First-principles data

compound	symmetry	case	method	density of states within about 0.4 eV of the Fermi energy [states/eV per atom]
PtTe2	P-3m1	Sb substituting for Te, 1 in 18	r²SCAN	0.337
Ta5Al3	Cmmm	-	HSE	0.432
ordered Hf₁.₅Ti₁.₅Si₂	Amm2	-	HSE	0.525
Ca₂Rh₃Zn	R3̄m	neutral antisite rhodium on the zinc sublattice (Rh_Zn), supercell of 24 atoms	rev-vdW-DF2	0.780